DFT results

- fluorinated monoclinic HfO2(001), with 7.6 bridging F per nm², surface Hf atom (bonded to 5 O and 2 F, and to F of the adsorbate; 1.5 Å below the adsorbate-free surface's top heavy atom) beside intact adsorbed MoF6, coverage 0.95 per nm²: PBEsol ΔSCF on r²SCAN+rVV10 geometries (remark: its lab check passed, but had no case like this; one of several forms of this termination; the surface is metastable, as it has a lower form; partly dissociated, with a bond stretched by over 18%; its calibration, in a metal, may not carry over; at best metastable, as a reacted form is lower; less sure for a transition metal in a compound) EB(Hf 4f7/2) (adsorbate-free surface E_vac = 0, calibrated to one experimental line) 22.77 eV